{"formula": "In3Al3P5As", "sg": "#156", "xc": "MACE-MPA-0 (machine-learned potential)", "lowest q = 0 optical phonon frequency ν_opt (minus sign if imaginary) [cm^-1]": 38.83}
{"formula": "Sc2GaAlO6", "sg": "R3", "xc": "PBEsol", "average volume per atom [Å^3/atom]": 10}
{"formula": "Ba2MnZn2F10", "sg": "#12", "xc": "r2SCAN", "net magnetic moment μ [μB per atom]": 0.0}
{"formula": "ReSeS", "case": "sheet", "xc": "r2SCAN", "remark": "doubtful: it includes the strain energy of another functional's geometry", "E_form [eV/atom]": -0.3}
{"formula": "V3Mo2N5", "sg": "#166", "case": "keeping the Ti3Mo2N5 lattice", "xc": "PBEsol", "average distance from each atom to its closest neighbor [Å]": 2.093, "mean distance d_avg of the 6 nearest atoms from the V site [Å]": 2.079}
{"formula": "PbTiCSn", "sg": "#25", "xc": "PBE+D3(BJ)", "length of lattice vector a [Å]": 3.486, "lattice constant b [Å]": 3.531, "length of lattice vector c [Å]": 7.057, "density ρ [g/cm³]": 7.375, "average distance from each atom to its closest neighbor [Å]": 2.271, "shortest Sn–X distance (X in the first shell) [Å]": 2.152}
{"formula": "GaAlSb2", "sg": "#8", "xc": "PET-OMat-S+D3(BJ) (machine-learned potential)", "elastic-constant Debye temperature T_D [K]": 264.4}
{"formula": "BaNi2GeSn", "sg": "#107", "xc": "PET-OMat-S (machine-learned potential)", "average volume per atom [Å^3/atom]": 22}
{"formula": "MgZn4O5", "sg": "#166", "xc": "rigid-ion Morse (force field)", "elastic constant C44 [GPa]": 106.1, "Poisson's ratio from the Hill-averaged bulk and shear moduli": 0.251, "longitudinal sound velocity v_l (polycrystalline) [km/s]": 7.089, "polycrystalline shear wave velocity [km/s]": 4.086, "elastic-constant Debye temperature T_D [K]": 646.0}
{"formula": "Li6LaYAs4", "sg": "#10", "xc": "PBEsol", "calculated direct gap E_g,dir [eV]": 0.717}
{"formula": "KNa3In2Al2", "sg": "#115", "xc": "PBEsol", "length of lattice vector a [Å]": 5.135, "length of lattice vector c [Å]": 7.287, "density ρ [g/cm³]": 3.385, "average distance from each atom to its closest neighbor [Å]": 3.127, "shortest Al–X distance (X in the first shell) [Å]": 3.106, "maximum first-shell bond length around aluminum [Å]": 3.773}
{"formula": "TiCoGa5", "sg": "#123", "case": "under 12 GPa pressure", "xc": "CHGNet 0.3.0 (machine-learned potential)", "average volume per atom [Å^3/atom]": 14}
{"formula": "indium antimonide", "case": "ε_biax = +2% in the (111) plane, all other strains zero", "xc": "PBEsol", "total energy per atom referenced to zero strain [meV/atom]": 7.463, "direction-averaged in-plane stress σ_ip (positive for tension) [GPa]": 1.883}
{"formula": "GeSi2", "sg": "P-3m1", "xc": "PET-MAD-S 1.6 (machine-learned potential)", "average volume per atom [Å^3/atom]": 21}
{"formula": "V2NbTa2C5", "sg": "#71", "case": "ε_[010] = +1.2%, uniaxial", "xc": "PBE", "maximum first-shell bond length around vanadium [Å]": 2.218, "mean strain normal to the load axis [%]": -0.182}
{"formula": "TiMoCN", "sg": "#156", "case": "ε_[0001] = -0.5%, uniaxial", "xc": "PBE", "DOS near E_F (about ±0.2 eV) [states/eV per atom]": 0.884, "Fermi velocity averaged over the Fermi surface [10⁵ m/s]": 2.595, "total energy per atom referenced to zero strain [meV/atom]": 0.270, "uniaxial stress σ (positive in tension) [GPa]": -1.950}
{"formula": "InGaAlSb3", "sg": "#8", "xc": "PBEsol", "bulk elastic modulus [GPa]": 49}
{"formula": "HYO2", "sg": "#31", "xc": "MACE-MPA-0 (machine-learned potential)", "average volume per atom [Å^3/atom]": 12}
{"formula": "AuLi2AsS4", "sg": "#111", "xc": "SevenNet-l3i5 (machine-learned potential)", "E_form [eV/atom]": -0.5}
{"formula": "YIn4N5", "sg": "#87", "case": "-0.75% (001) biaxial strain", "xc": "PET-MAD-S 1.6 (machine-learned potential)", "total energy per atom referenced to zero strain [meV/atom]": 1.440, "direction-averaged in-plane stress σ_ip (positive for tension) [GPa]": -2.382}
{"formula": "tellurium", "sg": "#221", "case": "sheared by +1.12% between the [100] and [001] axes", "xc": "PBE", "DOS near E_F (about ±0.2 eV) [states/eV per atom]": 0.585, "Fermi velocity averaged over the Fermi surface [10⁵ m/s]": 15.46, "total energy per atom referenced to zero strain [meV/atom]": 0.040, "τ_shear [GPa]": 0.049}
{"formula": "Fe2P", "sg": "P-62m", "case": "spins ferromagnetic", "xc": "vdW-DF-C09", "net magnetic moment μ [μB per atom]": 0.9, "measured": "Fe2P (hexagonal, P-62m): saturation moment per atom 0.98 μB"}
{"formula": "YScN2", "sg": "P4/mmm", "case": "+1.8% shear strain between [001] and [110]", "xc": "PBE", "total energy per atom referenced to zero strain [meV/atom]": 1.856, "τ_shear [GPa]": 2.497}
{"formula": "WTa3N4", "sg": "P-3m1", "xc": "PET-OMAD-S (machine-learned potential)", "average volume per atom [Å^3/atom]": 10}